Computed values

Q: What does r2SCAN give for Ca₃Cu₂Zn₂P₄ (space group P3̄m1)?
A: The Vzz at the Cu nucleus is 11.5 ×10²¹ V/m², the ηQ(Cu) is 0.00, the Cu quadrupolar coupling constant CQ (absolute value) is 60.9 MHz, the highest Cu NQR frequency is 30.5 MHz, the Vzz at the Zn nucleus is 1.68 ×10²¹ V/m² and the ηQ(Zn) is 0.00.

Q: What does r2SCAN give for TaNb₅W₂ (space group I4/mmm)?
A: The resistivity–mean free path product along the worst axis is 7.00 ×10⁻¹⁶ Ω m².

Task: estimate the r2SCAN result for BaAuAl₂Si (space group I4mm).
Answer: Drude plasma energy ħΩ_p 3.89 eV, RMS Fermi velocity 6.64 ×10⁵ m/s, figure of merit ρ0λ 22.8 ×10⁻¹⁶ Ω m², smallest intraband plasma frequency 2.36 eV, plasma frequency along the direction where it is highest 4.46 eV and ρ0λ along the best axis 17.8 ×10⁻¹⁶ Ω m²

Task: estimate the r2SCAN result for SrZn₅ (space group Cmcm).
Answer: σ_abs/V for a small spherical nanoparticle in water at λ = 400–700 nm 12 μm²/μm³ and σ_abs/V for a small spherical nanoparticle in water at λ = 700–1350 nm 5.6 μm²/μm³

Task: estimate the r2SCAN + spin-orbit coupling result for MnPd₂Zn (space group P4/mmm).
Answer: MAE/V -0.35 MJ/m³, MAE -0.13 meV per magnetic atom and magnetization due to electron spin 0.95 T

Q: What does r2SCAN+rVV10 shifted to the HSE06 gap give for CuC₃N₃H₄Cl (space group P1̄)?
A: The refractive index in the long-wavelength limit is 1.80, the high-frequency dielectric constant is 3.25, the n(589 nm) is 1.85, the optical birefringence (λ → ∞) is 0.283, the Δn at 589 nm is 0.319 and the Abbe number is 25.

Task: estimate the r2SCAN+rVV10 result for CaAg₂PbCl₈ (space group P2/m).
Answer: DOS(EF) (with SOC) 0.35 per eV per atom

Task: estimate the r2SCAN+U result for BaSrY4Cu2O10 (space group Pmc21).
Answer: volume per atom 13 Å³/atom